Computed values

r²SCAN+rVV10 run on ZnSnSSe [P3m1] finished: electron effective mass m* = 0.58 m₀
DFT-r2SCAN run on BiLi₆KO₆ [R3̄m], Si-for-Bi substitution, sublattice concentration 1/4 (remark: doubtful: two programs disagree under PBEsol) finished: substitution energy = -2.53 eV